DFT results

Ti5Pd3 [P4/mmm] was studied in DFT (r2SCAN), where its lattice constant a equals 2.922 Å, its lattice constant c equals 14.83 Å, its density equals 7.324 g/cm³, its mean distance to the nearest neighbour equals 2.757 Å and its shortest distance between two atoms equals 2.731 Å.

Within DFT (LDA), GeSi6C [Amm2, orthorhombic] is found to have a density of states within about 0.4 eV of the Fermi level of 0.118 states/eV per atom.

Within DFT (r2SCAN), a neutral lithium antisite on the barium site (site 1 of 2) in LiBa3Nb2O9 [P-3m1, trigonal] (45-atom cell) is found to have a mean outward shift of the defect site's first shell of neighbours of 0.036 Å and a largest shift of a host atom of 0.266 Å.

Ca4PdPt3In2 [P1] was studied in DFT (PBEsol), where its bulk modulus equals 74 GPa.

Within DFT (LDA), Co5Al3Ga3 [Imm2, orthorhombic] is found to have a computed band gap of 0.00 eV.

The (11-20) surface of beta-SrCN2 [R-3m] (5.9 Å film) was studied in SG4, where its ionization energy equals 3.49 eV.

A neutral C interstitial in Ti2Nb3CN4 [P-6m2] (40-atom cell) was studied in r²SCAN+SOC, where its density of states within about 0.4 eV of the Fermi level equals 0.391 states/eV per atom.

La2GaAl7 [P4mm, tetragonal] was studied in DFT (PBEsol), where its density of states within about 0.4 eV of the Fermi level equals 0.454 states/eV per atom.

Within DFT (r2SCAN), a substitutional lead impurity at the silicon site in La2AlSi [Pmc21, orthorhombic] (1 in 8) is found to have a substitution energy of 0.26 eV.

Within MACE-MPA-0 (machine-learned potential), La2Ta2O5Se2 [I4/mmm] is found to have a bulk modulus of 79 GPa.

Ga substituting for Co in Fe2Co [P-3m1] (1 in 9) was studied in DFT (PBEsol), where its substitution energy equals -0.63 eV.

A substitutional gallium impurity at the tin site in EuCdSn [P63mc, hexagonal] (1 in 12) was studied in DFT (PBEsol), where its lattice constant a equals 4.865 Å, its lattice constant c equals 7.606 Å, its mean distance from the doped site to its 10 nearest neighbours equals 3.155 Å and its change in volume per atom equals -0.659 %.

Mo2V2STe7 [P3m1, trigonal] was studied in DFT (LDA), where its density of states within about 0.4 eV of the Fermi level equals 0.478 states/eV per atom, its spin polarisation near the Fermi level equals -9.10 % and its largest spin moment on one atom equals 0.796 μB.

A substitutional tellurium impurity at the selenium site in Mo3VS6Se2 [Imm2, orthorhombic] (1 in 4) was studied in r²SCAN+D3(BJ), where its substitution energy equals 0.80 eV.

Mg3Ge2 [P4/mbm, tetragonal] was studied in DFT (LDA), where its computed band gap equals 0.00 eV.

Within r²SCAN+D3(BJ), the (10-10) surface of Zr6AlAs2 [P-62m] (6.3 Å film) is found to have a surface energy of 2.03 J/m2.

Within hybrid DFT (HSE06), a neutral O vacancy (next to 1 Al and 2 V) in AlVO4 [P2/c] (24-atom cell) is found to have a computed widest gap near the Fermi level of 2.248 eV, a computed gap between filled and empty levels of 2.248 eV, a net spin moment of the cell of 2 μB and a largest spin moment on one atom of 0.825 μB.

Within DFT (r2SCAN), the (11-20) UHg2 surface [P6/mmm, hexagonal] (7.6 Å film) is found to have a net moment of 1.16 μB/atom.

A neutral vacant selenium site (next to 2 Cd and 2 Zn) in Mg2CdZn2Se5 [I-4m2, tetragonal] (30-atom cell, from the pure elements) was studied in DFT (LDA) (remark: doubtful: it includes the strain energy of another functional's geometry), where its defect formation energy equals 3.06 eV.

the (100) CaCo2P2 surface [P4/nmm, tetragonal] (3.8 Å film) was studied in DFT (r2SCAN), where its density of states within about 0.2 eV of the Fermi level equals 0.538 states/eV per atom, its spin polarisation near the Fermi level equals -50.17 % and its largest spin moment on one atom equals 1.505 μB.

Zn substituting for Cu (next to 8 Cu) in Pd3Cu4 [R-3] (1 in 16) was studied in GAM (remark: doubtful), where its density of states within about 0.4 eV of the Fermi level equals 0.371 states/eV per atom.

Within r²SCAN+SOC, a substitutional tungsten impurity at the calcium site in CaMgY2 [P4mm, tetragonal] (1 in 8) (remark: doubtful: it includes the strain energy of another functional's geometry) is found to have a substitution energy of 2.99 eV.

Cs2Li2CdHgSe4 [C222, orthorhombic] was studied in hybrid DFT (HSE06), where its volume equals 29.1 Å³/atom.

Se substituting for S (site 3 of 4) in PtSTe [Pm] (1 in 16) was studied in HSEsol, where its density of states within about 0.4 eV of the Fermi level equals 0.217 states/eV per atom.